First-principles data

| compound | space group | method | bulk modulus [GPa] |
|---|---|---|---|
| Nb3Ge | P4/mmm | r2SCAN | 176 |